[HSE] NaYSe2 (space group R-3m): ε_inf = 5.29, optical refractive index = 2.30, birefringence magnitude = 0.256, reflectance R (hν < Eg) = 0.155, high-frequency polarizability α∞ = 14.1 Å³ per formula unit
[r2SCAN+rVV10] monoclinic C4H8CuN2O6 (space group P2_1/c): average self-force constant of N = 868 N/m, average self-force constant of H = 238 N/m, average self-force constant of Cu = 218 N/m, average self-force constant of C = 934 N/m, average self-force constant of O = 437 N/m